Calculated properties

## (101) surface of α-cristobalite SiO$_2$ with a single-silanol density of 4.9 nm⁻², etch step (*O)SiCl3 + HCl(g) → *OH + SiCl4(g) (HCl breaking the last Si-O back bond; once the site has reacted with 2 HCl), 1.63 nm² cell
r2SCAN+rVV10 results
remark: not checked against measurements
pre-reaction adsorption energy (negative = favorable): -0.50 eV
reaction energy from separated reactants to separated products: 0.47 eV
ΔE (separated reactants → adsorbed products): 0.09 eV
energy required to desorb the volatile reaction product: 0.38 eV